GGA-PBEsol predicts that W5Rh [P4/mmm] (remark: without LO-TO splitting) has a highest zone-center phonon frequency of 202 cm⁻¹.
r²SCAN gives hexagonal Nb$_2$SiC [P6$_3$/mmc] a formation energy of -0.64 eV per atom.
r²SCAN predicts that tetragonal Fe$_2$Ru$_4$InGa [P4/mmm] has a net magnetic moment of 0.86 μB per atom.
HSE gives orthorhombic BaSr$_2$Cu$_4$ [Immm] a density of states within about 0.2 eV of the Fermi level of 0.426 states/eV per atom.
LDA predicts that rhombohedral Au$_2$SnSb$_2$ [R-3m] (+3% biaxial (0001) strain at constant perpendicular cell length) has a density of states within about 0.2 eV of the Fermi level of 0.518 states/eV per atom, an energy relative to the unstrained cell of 23.44 meV/atom and a mean in-plane stress, positive in tension of 5.027 GPa.
AM05 predicts that orthorhombic AgLiIn$_2$Te$_4$ [Aem2] (remark: doubtful: so small a gap may close between the k-points) has a calculated band gap of 0.06 eV.
rev-vdW-DF2 predicts that 1T-platinum diselenide ((0001)-plane biaxial strain: +2.25%) (remark: without LO-TO splitting) has a highest zone-center phonon frequency of 206 cm⁻¹.
LDA predicts that Na2CoNiO4 [C2/m] (+3.6% shear strain between [100] and [010]) has a density of states within about 0.2 eV of the Fermi level of 0.656 states/eV per atom and a largest spin moment on one atom of 0.000 μB.